r²SCAN+SOC run on C14H8Cl5O3PS [P-1] finished: valence spin splitting = 0.00 meV, valence spin splitting coefficient α = 0.00 eV Å, conduction spin splitting = 0.00 meV, conduction spin splitting coefficient α = 0.00 eV Å
r²SCAN+SOC run on Rb₄Hg₃Cl₁₀ [I4/mmm] finished: valence spin splitting = 0.00 meV, valence spin splitting coefficient α = 0.00 eV Å, conduction spin splitting = 0.00 meV, conduction spin splitting coefficient α = 0.00 eV Å
r²SCAN+SOC run on TlSrAlF₆ [Imma] finished: valence spin splitting = 0.00 meV, valence spin splitting coefficient α = 0.00 eV Å, conduction spin splitting = 0.00 meV, conduction spin splitting coefficient α = 0.00 eV Å
r²SCAN+SOC run on Ba₂As₆O₁₁ [P1] finished: valence spin splitting = 0.00 meV, conduction spin splitting = 8 meV
r²SCAN+SOC run on NaLi₂AsS₄ [Pmn2₁] finished: valence spin splitting = 0.00 meV, conduction spin splitting = 0.00 meV
r²SCAN+SOC run on Y3Ga5O12 [Ia-3d] finished: valence spin splitting = 0.00 meV, valence spin splitting coefficient α = 0.00 eV Å, conduction spin splitting = 0.00 meV, conduction spin splitting coefficient α = 0.00 eV Å
r²SCAN+SOC run on GeSe [Cmcm] finished: valence spin splitting = 0.00 meV, valence spin splitting coefficient α = 0.00 eV Å, conduction spin splitting = 0.00 meV, conduction spin splitting coefficient α = 0.00 eV Å
r²SCAN+SOC run on Tl₃La₃ZrS₈ [R-3m] finished: valence spin splitting = 0.00 meV, valence spin splitting coefficient α = 0.00 eV Å, conduction spin splitting = 0.00 meV, conduction spin splitting coefficient α = 0.00 eV Å
r²SCAN+SOC run on Ag2SbPS4 [Cm] finished: valence spin splitting = 12 meV, conduction spin splitting = 8 meV
r²SCAN+SOC run on Ag3CuSe2 [I4132] finished: valence spin splitting = 4 meV, conduction spin splitting = 0.00 meV
r²SCAN+SOC run on C₁₈H₁₁ClN₂S [P-1] finished: valence spin splitting = 0.00 meV, valence spin splitting coefficient α = 0.00 eV Å, conduction spin splitting = 0.00 meV, conduction spin splitting coefficient α = 0.00 eV Å
r²SCAN+SOC run on K₂AgNbS₄ [Fddd] finished: valence spin splitting = 0.00 meV, valence spin splitting coefficient α = 0.00 eV Å, conduction spin splitting = 0.00 meV, conduction spin splitting coefficient α = 0.00 eV Å
r²SCAN+SOC run on C₁₁H₁₅N₃O₅ [P-1] finished: valence spin splitting = 0.00 meV, valence spin splitting coefficient α = 0.00 eV Å, conduction spin splitting = 0.00 meV, conduction spin splitting coefficient α = 0.00 eV Å
r²SCAN+SOC run on Fr2GeTe3O12 [R-3m] finished: valence spin splitting = 0.00 meV, valence spin splitting coefficient α = 0.00 eV Å, conduction spin splitting = 0.00 meV, conduction spin splitting coefficient α = 0.00 eV Å
r²SCAN+SOC run on RbK₃Tl₄Cl₈ [R-3m] finished: valence spin splitting = 0.00 meV, valence spin splitting coefficient α = 0.00 eV Å, conduction spin splitting = 0.00 meV, conduction spin splitting coefficient α = 0.00 eV Å
r²SCAN+SOC run on PbCuAsO₄ [P-1] finished: valence spin splitting = 0.00 meV, valence spin splitting coefficient α = 0.00 eV Å, conduction spin splitting = 0.00 meV, conduction spin splitting coefficient α = 0.00 eV Å
r²SCAN+SOC run on BiInO₃ [C2/c] finished: valence spin splitting = 0.00 meV, valence spin splitting coefficient α = 0.00 eV Å, conduction spin splitting = 0.00 meV, conduction spin splitting coefficient α = 0.00 eV Å
r²SCAN+SOC run on La₂ZnHfO₆ [R-3] finished: valence spin splitting = 0.00 meV, valence spin splitting coefficient α = 0.00 eV Å, conduction spin splitting = 0.00 meV, conduction spin splitting coefficient α = 0.00 eV Å
r²SCAN+SOC run on C13H14N4O5 [P-1] finished: valence spin splitting = 0.00 meV, valence spin splitting coefficient α = 0.00 eV Å, conduction spin splitting = 0.00 meV, conduction spin splitting coefficient α = 0.00 eV Å
r²SCAN+SOC run on Na₅Ti₂Si₂O₉(PO₄) [P-1] finished: valence spin splitting = 0.00 meV, valence spin splitting coefficient α = 0.00 eV Å, conduction spin splitting = 0.00 meV, conduction spin splitting coefficient α = 0.00 eV Å
r²SCAN+SOC run on HgCdCl₄ [C2/m] finished: valence spin splitting = 0.00 meV, valence spin splitting coefficient α = 0.00 eV Å, conduction spin splitting = 0.00 meV, conduction spin splitting coefficient α = 0.00 eV Å
r²SCAN+SOC run on CaZn(CO3)2 [R-3] finished: valence spin splitting = 0.00 meV, valence spin splitting coefficient α = 0.00 eV Å, conduction spin splitting = 0.00 meV, conduction spin splitting coefficient α = 0.00 eV Å
r²SCAN+SOC run on Na₂LiScF₆ [P2₁/c] finished: valence spin splitting = 0.00 meV, valence spin splitting coefficient α = 0.00 eV Å, conduction spin splitting = 0.00 meV, conduction spin splitting coefficient α = 0.00 eV Å
r²SCAN+SOC run on AgHgI₂ [P-1] finished: valence spin splitting = 0.00 meV, valence spin splitting coefficient α = 0.00 eV Å, conduction spin splitting = 0.00 meV, conduction spin splitting coefficient α = 0.00 eV Å